Within SCAN+rVV10, InGaSe2 in C2/m is found to have an electron effective mass m* of 0.13 m_0.

AlAsS4 in I-4 was studied in r2SCAN, where its electron effective mass m* equals 0.75 m_0.

rhombohedral Zn3CdSe2Te2 in R3m was studied in r2SCAN, where its electron effective mass m* equals 0.11 m_0.

Within MS-B86bl, triclinic Cs2H2SSe in P-1 is found to have an electron effective mass m* of 0.44 m_0.

Within rVV10, Mg2NiBr6 in C2/m (remark: doubtful) is found to have an electron effective mass m* of 1.51 m_0.

monoclinic V2SrO6 in C2/m was studied in r2SCAN (remark: doubtful), where its electron effective mass m* equals 1.93 m_0.

orthorhombic InHg2CsSe4 in I222 was studied in PBEsol, where its electron effective mass m* equals 0.28 m_0.

Within revTPSS, cubic Rb3AsS4 in I-43m is found to have an electron effective mass m* of 0.93 m_0.

tetragonal Nb2ScYO8 in I-4 was studied in LAK, where its electron effective mass m* equals 4.09 m_0.

Within r2SCAN, tetragonal VSc2AsO8 in I-4m2 is found to have an electron effective mass m* of 1.84 m_0.

Within WC, tetragonal GaPt2Ti2Sb in I-42d (remark: doubtful) is found to have an electron effective mass m* of 0.62 m_0.

orthorhombic GaBN2 in Amm2 was studied in r2SCAN+rVV10, where its electron effective mass m* equals 0.55 m_0.

Within r2SCAN, CaMg3F8 in Pm-3m is found to have an electron effective mass m* of 0.51 m_0.

Within r2SCAN+D3(BJ)-ATM, In2Sb2TeS5 in Cm is found to have an electron effective mass m* of 0.38 m_0.

Within mBJ, tetragonal PbHgMgSiP4 in I-4 (remark: doubtful) is found to have an electron effective mass m* of 0.52 m_0.

Ba4AgAuO4F2 in C2/m was studied in PBEsol (remark: doubtful), where its electron effective mass m* equals 0.89 m_0.

orthorhombic Hf2SSe3 in Pmn2_1 was studied in optB88-vdW, where its electron effective mass m* equals 0.55 m_0.

Within HISS, rhombohedral Ge6SnSe8 in R-3 is found to have an electron effective mass m* of 0.57 m_0.

Within HISS, monoclinic FeYF6 in C2/m (remark: doubtful) is found to have an electron effective mass m* of 6.08 m_0.

Within rev-vdW-DF2, a two-dimensional structure of monoclinic Hf5SSe9 in Cm (2 layers thick) (remark: doubtful) is found to have an electron effective mass m* of 0.35 m_0.

tetragonal Ag2BeSiTe4 in I-4 was studied in LAK (remark: doubtful), where its electron effective mass m* equals 0.33 m_0.

tetragonal GaAlGe4Sb2 in I-4 was studied in HSE06 (remark: doubtful), where its electron effective mass m* equals 0.13 m_0.

Within vdW-DF, monoclinic ZnMgSiO4 in P2/m is found to have an electron effective mass m* of 0.36 m_0.

A two-dimensional structure of monoclinic ScOI in C2/m (1L nanosheet) was studied in r2SCAN+D3(BJ), where its electron effective mass m* equals 1.18 m_0.

A two-dimensional structure of triclinic V2NiF12 in P-1 (1L nanosheet) was studied in rVV10 (remark: doubtful), where its electron effective mass m* equals 7.42 m_0.

orthorhombic Mg6S5Se in C222 was studied in r2SCAN, where its electron effective mass m* equals 0.28 m_0.

Be2AlGaSi2N6 in P1 was studied in PBEsol, where its electron effective mass m* equals 0.38 m_0.

Within AK13, triclinic Ru4Sb3AsS4 in P1 (remark: doubtful) is found to have an electron effective mass m* of 1.03 m_0.

HfZrSe4I4 in P1 was studied in rev-vdW-DF2 (remark: doubtful), where its electron effective mass m* equals 1.38 m_0.

orthorhombic Cu2LiKCl4 in I222 was studied in PBEsol, where its electron effective mass m* equals 0.69 m_0.

Within HISS, monoclinic GaAl3AsP2Bi in Cm is found to have an electron effective mass m* of 0.24 m_0.

A two-dimensional structure of monoclinic Sb2SSeI2 in Pm (2 layers thick) was studied in TASK, where its electron effective mass m* equals 0.39 m_0.